Task: estimate the GGA-PBE result for Sc$_{2}$CS in P3m1.
Answer: mass per unit volume 2.778 g/cc, mean nearest-neighbour distance 2.211 Å, lattice constant a 3.803 Å, cell parameter along the c axis 6.396 Å and avg. 1NN shell distance (Sc site) 2.211 Å

Q: What does GGA-PBEsol give for a 2D sheet of CrTe$_{2}$ (remark: not the ground state)?
A: The magnetization M is 0.80 Bohr magnetons per atom.

Q: What does GGA-PBEsol give for Na2ZrMoO6 in R3?
A: The mass per unit volume is 4.516 g/cc, the mean nearest-neighbour distance is 2.018 Å and the lattice constant a is 5.522 Å.

Q: What does PET-OMat-S (machine-learned potential) give for SiGe$_{11}$ in P3m1 (under uniaxial strain of +0.75% in the [11$\bar{2}$0] direction)?
A: The volume is 23.7 A^3/atom.

Q: What does GGA-PBE give for ordered GaP$_{0.5}$Sb$_{0.5}$ in P3m1 ((0001) in-plane biaxial strain of +2%)?
A: The lattice strain Δd/d$_{0}$ of the (0001) planes is -0.664 %.

Q: What does PET-OMat-S (machine-learned potential) give for In3AlN3Sb in Pm (remark: without LO-TO splitting)?
A: The highest optical phonon frequency at Γ is 647 cm^-1.

Q: What does r²SCAN give for K$_{2}$Co$_{2}$Ge$_{2}$O$_{7}$ in Ama2?
A: The calculated E$_{g}$ sampled on the k-grid (possibly larger than the full-zone gap, set to 0 when less than 0.1 eV) is 1.67 eV.

Q: What does revPBE give for TiNi$_{2}$Al in Fm$\bar{3}$m?
A: The density of states within about 0.2 eV of the Fermi energy is 0.876 states/eV per atom and the mean carrier speed at the Fermi energy is 3.033 10⁵ m/s.